Simulation summary

Zr2PbC in P63/mmc, r2SCAN structure by LAK + Boltzmann transport with a constant relaxation time (remark: the same calculation in r2SCAN missed its lab check on Hall coefficients for a constant mean free path; so anisotropic that a polycrystal's value can lie far from the mean) → ordinary Hall effect (OHE) coefficient in a weak a-axis magnetic field at 295 K (negative for electrons) -5.85 ×10⁻¹⁰ m³/C, ordinary weak-field Hall coefficient at 295 K with the field along the c axis (negative for electron-like carriers) -1.65 ×10⁻¹⁰ m³/C, 295 K ordinary Hall coeff. (low field, avg. over directions, − for electrons, + for holes) -4.45 ×10⁻¹⁰ m³/C
InGaZnO4 in the amorphous state, O atom (bonded to 1 In and 2 Ga at 1.88 to 2.21 Å), melt-quench model no. 1, without defects by HSE06 on r2SCAN geometries (remark: such values missed their lab check; a learned potential made the glass) → C_Q (e²qQ/h) of ¹⁷O 5.93 MHz